Calculated properties

## the gas-phase reaction Hf(OEt)4 → HfH(OEt)3 + MeCHO
transition-state theory on CCSD(T)//ωB97M-V results
remark: not checked against measurements; the saddle lies below the separated products
log10 of the high-pressure-limit unimolecular rate constant k∞ in s⁻¹ at 200 °C: -11.5
log10 of the high-pressure-limit unimolecular rate constant k∞ in s⁻¹ at 300 °C: -7.3
log10 of the high-pressure-limit unimolecular rate constant k∞ in s⁻¹ at 400 °C: -4.3

## gas-phase reaction Ta(O)Et3 → Ta(O)HEt2 + C2H4
transition-state theory on r2SCAN-D4//ωB97M-V results
remark: not checked against measurements; the saddle lies below the separated products
log10 of the high-pressure-limit unimolecular rate constant k∞ in s⁻¹ at 200 °C: -2.4
log10 of the high-pressure-limit unimolecular rate constant k∞ in s⁻¹ at 300 °C: 0.0
log10 of the high-pressure-limit unimolecular rate constant k∞ in s⁻¹ at 400 °C: 1.8